Compound & Space group & Method & Remark & Alloy formation enthalpy from the Immm parent compounds Nb$_{6}$Mo$_{5}$Ti and Nb$_{6}$Ta$_{5}$Ti [meV per atom] \\
\hline
Nb$_{6}$Ta$_{3}$Mo$_{2}$Ti & Immm, #71 & rMS-RPBEl & doubtful: it includes the strain energy of another functional's geometry & 4.304 \\